Q: What does HSE06 give for Sn substituting for Ga in AuGaS2 (Cc) (1 in 8)?
A: The theoretical max. energy gap near EF is 0.757 eV, the theoretical HOMO-LUMO energy gap ΔEHL is 0.757 eV, the total magnetic moment per cell is 1 μ_B and the maximum local spin moment is 0.179 μ_B.

Task: estimate the r2SCAN result for a neutral Ag-on-Cu antisite in AgCu4In (F-43m) (24-atom cell).
Answer: average outward displacement of the defect's nearest neighbors 0.076 Å and maximum change in position of a host atom 0.088 Å